YCuAl (#157), Pb on the Al site, 1/9 substitution
functional: LDA
remark: doubtful: it includes the strain energy of another functional's geometry
ΔE_sub: 0.32 eV

InGa3P2As2 (#115), N on the P site, 1/8 substitution
functional: PBEsol
ΔE_sub: 1.17 eV

2H β-gallium(II) selenide, Li on the Ga site, 1/16 substitution
functional: r2SCAN+D3(BJ)
remark: doubtful: it includes the strain energy of another functional's geometry
ΔE_sub: 0.70 eV

ullmannite-type IrBiSe, Sn on the Bi site, 1/8 substitution
functional: r2SCAN
remark: doubtful
ΔE_sub: 0.08 eV